Compound & Space group & System & Functional & Remark & Heat of formation [eV/atom] \\
\hline
Mo2SeTe3 & C2/m & isolated sheet, 1L & vdW-DF-C09 & - & -0.21 \\
Co3PdFe & Cmcm & - & DFT (r2SCAN) & doubtful: it includes the strain energy of another functional's geometry & 0.03 \\